DFT-r2SCAN gives AlMgSc in No. 194 a volume per atom of 20.5 Å³ per atom.
DFT-HSE06 gives Ge₂Ir₂NbV in No. 6 a calculated lowest direct bandgap of 1.35 eV, a calculated Eg (with SOC) of 1.13 eV and a calculated direct gap Eg,dir with spin-orbit coupling included of 1.32 eV.
r²SCAN shifted to the HSE06 gap gives ordered Mg₀.₂₅Zn₀.₇₅CO₃ in No. 148 a RI at 589 nm (polarization ⊥ c) of 1.81 and a refractive index at 589 nm for light polarized along c of 1.60.
DFT-r2SCAN gives AlFe₃V₂ in No. 65 an average V Bader charge of 0.87 e, an average Fe Bader charge of -1.10 e and an average Al Bader charge of 1.56 e.
DFT-r2SCAN gives Cr₅GaV₆ in No. 71 a magnetization M of 0.05 Bohr magnetons per atom.
DFT-r2SCAN predicts that GaOSc₄ in No. 63 has a Vzz at the Ga nucleus of 3.85 ×10²¹ V/m², a Ga quadrupolar asymmetry parameter ηQ of 0.52, a Ga quadrupolar coupling constant CQ (absolute value) of 15.9 MHz, a highest nuclear quadrupole resonance frequency of gallium of 8.30 MHz, a Vzz at the O nucleus of 1.31 ×10²¹ V/m² and an O quadrupolar asymmetry parameter ηQ of 0.42.
DFT-r2SCAN gives AlSnY in No. 63 a CIE 1976 lightness of 79, an a* value of 1, a color parameter b* of 0.00 and a C* (CIELAB color) of 1.
r²SCAN+U gives Cs₂F₁₂ScV₃ in No. 166 a PDOS(EF) of scandium 3d orbitals per eV per atom of Sc of 0.002, a PDOS(EF) of vanadium 3d orbitals per eV per atom of V of 0.56 and a PDOS(EF) of fluorine 2p orbitals per eV per atom of F of 0.018.
DFT-r2SCAN gives Mn7Al12 in P-1 a closest Mn–Al contact distance of 2.52 Å.
DFT-r2SCAN gives NiPtRhZr in No. 47 a Vzz at the Zr nucleus of 1.69 ×10²¹ V/m², a Zr quadrupolar asymmetry parameter ηQ of 0.90, a Zr quadrupolar coupling constant CQ (absolute value) of 7.19 MHz, a highest nuclear quadrupole resonance frequency of zirconium of 1.93 MHz, a Vzz at the Ni nucleus of -1.15 ×10²¹ V/m² and a Ni quadrupolar asymmetry parameter ηQ of 0.65.
DFT-r2SCAN gives CoRh₃ in No. 221 a Re εr at 633 nm wavelength of -25 and an absorptive part ε2 of the complex permittivity for 633 nm light of 31.
DFT-r2SCAN predicts that ordered Sr₀.₅Ca₀.₅GaSn in No. 194 has a volume per atom of 26.9 Å³ per atom.